First-principles data

Within DFT-r2SCAN, Y2MgRuC [P4/mmm] is found to have an absorption cross section per unit volume of a small sphere in water from 400 to 700 nm of 17 μm²/μm³ and an absorption cross section per unit volume of a small sphere in water from 700 to 1350 nm of 4.8 μm²/μm³.
Within r²SCAN+rVV10, SrAgPb2Cl8 [P2/m] is found to have an absorption cross section per unit volume of a small sphere in water from 400 to 700 nm of 4.5 μm²/μm³ and an absorption cross section per unit volume of a small sphere in water from 700 to 1350 nm of 6.5 μm²/μm³.
intermetallic InGaSn₃ [P2₁/m] was studied in DFT-r2SCAN, where its absorption cross section per unit volume of a small sphere in water from 400 to 700 nm equals 7.1 μm²/μm³ and its absorption cross section per unit volume of a small sphere in water from 700 to 1350 nm equals 1.7 μm²/μm³.
the tantalum vanadium gallium carbide TaV₃Ga₂C₂ [P3m1] was studied in DFT-r2SCAN, where its absorption cross section per unit volume of a small sphere in water from 400 to 700 nm equals 11 μm²/μm³ and its absorption cross section per unit volume of a small sphere in water from 700 to 1350 nm equals 5.5 μm²/μm³.